First-principles data

## monoclinic In₂W₂O₅ (P2₁/c, #14)
r2SCAN results
volume: 14.8 Å³/atom

## cubic LiMnGe (F4̄3m, #216)
r2SCAN results
density: 4.15 g/cm³
cohesive energy: 3.08 eV/atom
states at Fermi level: 0.224 per eV per atom